[GGA-PBE] rhombohedral potassium metaniobate (R3m), +2% strain along the [11-20] axis, no transverse cell relaxation: theoretical smallest direct gap = 3.156 eV
[LDA] GeScSbTe4 (R3m), (0001)-plane biaxial strain: -1.6% (remark: doubtful): DOS within ~0.2 eV of E_F = 0.112 states/eV per atom